We ran r2SCAN+rVV10 on Ag₁₆Cd₇PdGe₈Te₈Se₂₄ (space group No. 8) and found that its volumetric mass density is 5.89 g/cm^3, its energy above the lowest-energy combination of other phases is 58 meV/atom and its atomisation energy per atom is 3.11 eV/atom.
We ran r2SCAN on Ti₃V (space group No. 71) (no spin) and found that its volumetric mass density is 4.99 g/cm^3, its atomisation energy per atom is 4.55 eV/atom and its DOS at the Fermi level is 2.009 per eV per atom.
We ran r2SCAN on VFe₁₄Ge (space group No. 65) and found that its volumetric mass density is 7.89 g/cm^3, its energy above the lowest-energy combination of other phases is 15 meV/atom, its atomisation energy per atom is 4.67 eV/atom and its DOS at the Fermi level is 0.56 per eV per atom.
In the lab, Li3BN2 (α, tetragonal, P42212) shows a density of 1.75 g/cm³ (experimental density). We ran r2SCAN+rVV10 on Li₃BN₂ (space group No. 136) and found that its volumetric mass density is 1.80 g/cm^3, its energy above the lowest-energy combination of other phases is -201 meV/atom and its atomisation energy per atom is 4.44 eV/atom.
We ran r2SCAN+rVV10 on Mg₂HgCdSe₄ (space group No. 121) and found that its volumetric mass density is 5.15 g/cm^3, its energy above the lowest-energy combination of other phases is 26 meV/atom and its atomisation energy per atom is 3.02 eV/atom.
We ran r2SCAN on Y16CuSi31 (space group Fmm2) and found that its volumetric mass density is 4.28 g/cm^3, its energy above the lowest-energy combination of other phases is 83 meV/atom, its atomisation energy per atom is 5.05 eV/atom and its DOS at the Fermi level is 0.51 per eV per atom.
Measurements on MoB (α, I41/amd) find a density of 8.65 g/cm³. When MoB (space group No. 51) is calculated with r2SCAN, the volumetric mass density is 7.81 g/cm^3, the energy above the lowest-energy combination of other phases is 473 meV/atom, the atomisation energy per atom is 5.96 eV/atom and the DOS at the Fermi level is 0.70 per eV per atom.
We ran r2SCAN on SmCoGa₄ (space group No. 63) and found that its volumetric mass density is 7.88 g/cm^3, its energy above the lowest-energy combination of other phases is 14 meV/atom and its DOS at the Fermi level is 0.33 per eV per atom.
When Li3MnCr2O6 (space group P-1) is calculated with r2SCAN, the volumetric mass density is 4.32 g/cm^3, the energy above the lowest-energy combination of other phases is 15 meV/atom and the atomisation energy per atom is 5.00 eV/atom.
Experimentally, VAl3 (I4/mmm) has a density of 3.685 g/cm³ (X-ray). We ran r2SCAN on L12 VAl3 (space group Pm-3m) and found that its volumetric mass density is 3.64 g/cm^3, its energy above the lowest-energy combination of other phases is 125 meV/atom, its atomisation energy per atom is 4.07 eV/atom and its DOS at the Fermi level is 0.50 per eV per atom.
When Cr₅N₆ (space group No. 193) is calculated with r2SCAN+U, the volumetric mass density is 5.76 g/cm^3, the energy above the lowest-energy combination of other phases is 344 meV/atom and the DOS at the Fermi level is 0.08 per eV per atom.
We ran r2SCAN+rVV10 on Hf2B3 (space group R-3m) and found that its volumetric mass density is 11.63 g/cm^3, its energy above the lowest-energy combination of other phases is 9 meV/atom, its atomisation energy per atom is 7.43 eV/atom and its DOS at the Fermi level is 0.15 per eV per atom.
When Cu₂HgSiSe₃S (space group No. 31) is calculated with r2SCAN+rVV10, the volumetric mass density is 6.09 g/cm^3, the energy above the lowest-energy combination of other phases is 10 meV/atom and the atomisation energy per atom is 3.50 eV/atom.
We ran r2SCAN+rVV10 on spinel MgIn₂Se₄ and found that its volumetric mass density is 5.26 g/cm^3, its energy above the lowest-energy combination of other phases is 10 meV/atom and its atomisation energy per atom is 3.47 eV/atom.
When CaV₂O₆ (space group No. 12) is calculated with r2SCAN, the volumetric mass density is 3.10 g/cm^3, the energy above the lowest-energy combination of other phases is -11 meV/atom and the atomisation energy per atom is 5.98 eV/atom.
When LaBiSe (space group No. 129) is calculated with r2SCAN+rVV10, the volumetric mass density is 8.07 g/cm^3, the energy above the lowest-energy combination of other phases is -73 meV/atom, the atomisation energy per atom is 4.84 eV/atom and the DOS at the Fermi level is 0.06 per eV per atom.
We ran r2SCAN+U on Ba8V7O22 (space group C2/m) and found that its volumetric mass density is 5.42 g/cm^3 and its energy above the lowest-energy combination of other phases is 0 meV/atom.
We ran r2SCAN on Ca₁₂HfTi₁₁(BO₃)₂₄ (space group No. 2) and found that its volumetric mass density is 3.42 g/cm^3, its energy above the lowest-energy combination of other phases is 5 meV/atom and its atomisation energy per atom is 6.67 eV/atom.
When ThPd5Au2 (space group I4/mmm) is calculated with r2SCAN, the volumetric mass density is 13.89 g/cm^3, the energy above the lowest-energy combination of other phases is -3 meV/atom, the atomisation energy per atom is 4.74 eV/atom and the DOS at the Fermi level is 0.21 per eV per atom.
We ran r2SCAN on YHf2N3 (space group P-3m1) and found that its volumetric mass density is 10.87 g/cm^3, its energy above the lowest-energy combination of other phases is 16 meV/atom, its atomisation energy per atom is 7.14 eV/atom and its DOS at the Fermi level is 0.25 per eV per atom.
When Na₃Sn₄S₈ (space group No. 12) is calculated with r2SCAN+rVV10, the volumetric mass density is 3.98 g/cm^3, the energy above the lowest-energy combination of other phases is 59 meV/atom, the atomisation energy per atom is 3.57 eV/atom and the DOS at the Fermi level is 0.17 per eV per atom.
When Sr2Ga2F10·H2O (space group Cmce) is calculated with r2SCAN, the volumetric mass density is 4.26 g/cm^3, the energy above the lowest-energy combination of other phases is -13 meV/atom and the atomisation energy per atom is 4.59 eV/atom.
When AgInTeSe (space group No. 24) is calculated with r2SCAN+rVV10, the volumetric mass density is 5.86 g/cm^3, the energy above the lowest-energy combination of other phases is 11 meV/atom and the atomisation energy per atom is 3.16 eV/atom.
When CoSb (P63/mmc) is measured, the density is 8.8 g/cm³. When NiAs-type CoSb (space group P63/mmc) is calculated with r2SCAN+rVV10, the volumetric mass density is 9.09 g/cm^3, the energy above the lowest-energy combination of other phases is 52 meV/atom, the atomisation energy per atom is 3.94 eV/atom and the DOS at the Fermi level is 0.49 per eV per atom.
We ran r2SCAN on AcRh₂In₂ (space group No. 129) and found that its volumetric mass density is 9.62 g/cm^3, its energy above the lowest-energy combination of other phases is 18 meV/atom, its atomisation energy per atom is 4.49 eV/atom and its DOS at the Fermi level is 0.46 per eV per atom.
When YSi (Cmcm) is measured, the density is 4.54 g/cm³ (BCr type). We ran r2SCAN on CrB-type YSi and found that its volumetric mass density is 4.47 g/cm^3, its energy above the lowest-energy combination of other phases is -77 meV/atom, its atomisation energy per atom is 5.30 eV/atom and its DOS at the Fermi level is 0.47 per eV per atom.
When PbTeSe3 (space group Pnma) is calculated with r2SCAN+rVV10, the volumetric mass density is 6.35 g/cm^3, the energy above the lowest-energy combination of other phases is 76 meV/atom and the atomisation energy per atom is 2.94 eV/atom.
We ran r2SCAN+rVV10 on In₃PTe₂Se (space group No. 31) and found that its volumetric mass density is 5.39 g/cm^3 and its atomisation energy per atom is 3.19 eV/atom.
When Ca₂Bi (space group No. 139) is calculated with r2SCAN+rVV10, the volumetric mass density is 4.91 g/cm^3, the energy above the lowest-energy combination of other phases is -6 meV/atom and the atomisation energy per atom is 3.26 eV/atom.
We ran r2SCAN on Ca₂PtIrO₆ (space group No. 12) and found that its volumetric mass density is 8.23 g/cm^3, its energy above the lowest-energy combination of other phases is 5 meV/atom and its atomisation energy per atom is 5.23 eV/atom.
When Zr₄RuPd (space group No. 97) is calculated with r2SCAN, the volumetric mass density is 7.85 g/cm^3, the energy above the lowest-energy combination of other phases is 82 meV/atom, the atomisation energy per atom is 5.93 eV/atom and the DOS at the Fermi level is 1.40 per eV per atom.
When Ti₄ZnN₂ (space group No. 194) is calculated with r2SCAN, the volumetric mass density is 5.30 g/cm^3, the energy above the lowest-energy combination of other phases is 52 meV/atom, the atomisation energy per atom is 5.50 eV/atom and the DOS at the Fermi level is 0.45 per eV per atom.